Computed values

monoclinic Ga2Al5As7 in C2, C2 ordering, 43% unlike pairs / MACE-MPA-0+D3(BJ) (machine-learned potential) / energy relative to the C2 order with 48% unlike pairs: -0.157 meV/atom